First-principles data

Compound & System & Theory & Remark & Result \\
\hline
c-[C(C(CH2)2)CH(O)CHC(C)CHCH]* + O* → c-[C(C(CH)(CH2))CH(O)CHC(C)CHCH]* + OH* on Ru(0001) & - & r2SCAN+rVV10//rev-vdW-DF2 & not checked against measurements & surface reaction energy ΔE, each adsorbate in its own cell 1.04 eV \\
SiCl3CH3(ads) → CH3(ads) + SiCl3(ads) on Ni(111) & - & optB88-vdW//rev-vdW-DF2 & not checked against measurements & surface reaction energy ΔE, each adsorbate in its own cell -0.45 eV \\
amorphous Al2O3 surface bearing 7.2 OH groups per nm² & reaction ZnEt2 → ZnEt* + Et* (ZnEt2 = diethylzinc), cell footprint 1.11 nm² & rev-vdW-DF2//r2SCAN+rVV10 & not checked against measurements; one patch of a glass that a learned potential made; other bonds change too; the product is barely a minimum; the slab has a lower form & reaction energy from the separated reactants to the adsorbed products 0.40 eV \\
surface reaction MoO(HCl)NCl(ads) → MoONCl(ads) + HCl(ads) on Mo/N-terminated β-Mo2N(001) & - & r2SCAN+rVV10//rev-vdW-DF2 & this method puts whole depositions too far uphill; a bond is so stretched that an adsorbate may be little more than its pieces & surface reaction energy ΔE, each adsorbate in its own cell 0.02 eV \\